DFT results

At the HSE06 ΔSCF on r²SCAN+rVV10 geometries level, a surface N atom (bonded to 4 Al; 0.1 Å below the adsorbate-free surface's top heavy atom) beside reacted NF3 (split into N (on N) and 3 × F (on Al)) on bare, unpassivated (10-10) AlN (coverage 1.08 × 10¹⁴ cm⁻²) (remark: its lab check passed, but had no case like this; other products may be lower) shows a core-level N 1s binding energy (from the vacuum level of the adsorbate-free surface, calibrated to one measured line) of 400.75 eV and a core-level N 1s binding-energy shift (relative to the substrate's own line) of -0.37 eV.